Simulation summary

Compound; Space group; System; Theory; Remark; Result
rhombohedral Ca3InNi8; No. 160; neutral nickel vacancy (site 1 of 4), 36-atom supercell; DFT-LDA; -; DOS near EF (about ±0.4 eV) 0.925 states/eV per atom
SrTi4O8; R-3m; Zr substituting for Ti (site 1 of 2), 1 in 8; GGA-PBEsol; -; DOS near EF (about ±0.4 eV) 0.575 states/eV per atom
Sr5Ag2In; Fmmm; neutral Sr vacancy (4-fold site), 32-atom cell; r²SCAN+D4; -; DOS near EF (about ±0.4 eV) 0.702 states/eV per atom
monoclinic C2NO3Ti6; No. 12; neutral oxygen vacancy (site 2 of 2), 36-atom supercell; GGA-PBEsol; -; DOS near EF (about ±0.4 eV) 0.425 states/eV per atom
monoclinic Ge2IrSr; No. 15; strontium-site sodium, 1 of 8 replaced; HSE; -; DOS near EF (about ±0.4 eV) 0.375 states/eV per atom
hexagonal Ni2Sn3; No. 194; -; GGA-PBEsol; -; DOS near EF (about ±0.4 eV) 0.348 states/eV per atom
SrNiSi2; R-3m; Sb substituting for Si, 1 in 16; vdW-DF2; -; DOS near EF (about ±0.4 eV) 0.340 states/eV per atom
tetragonal BaIn2IrPd; No. 129; -; HISS; -; DOS near EF (about ±0.4 eV) 0.444 states/eV per atom
monoclinic Mo8Pt3W; No. 10; neutral molybdenum vacancy (site 4 of 5), 24-atom supercell; r²SCAN; -; DOS near EF (about ±0.4 eV) 0.850 states/eV per atom
L12 TiCo3; Pm-3m; As substituting for Co, 1 in 24; r²SCAN; doubtful: the cells may differ in a second way, such as a distortion that only some of them made, so their differences needn't come from the stated change; "DOS near EF (about ±0.4 eV) 0.676 states/eV per atom; spin polarization P close to the Fermi level -74.65 %; total spin moment per cell 17.49 μ_B; maximum atom-resolved spin moment 1.816 μ_B"
NiAs-type TiSe; P63/mmc; Li substituting for Ti, 1 in 18; GFN1-xTB (tight binding); -; DOS near EF (about ±0.4 eV) 3.596 states/eV per atom
monoclinic Al7Rh2Ru5; No. 10; ruthenium-site silver (site 2 of 3), 1 of 10 replaced; AM05; -; DOS near EF (about ±0.4 eV) 0.529 states/eV per atom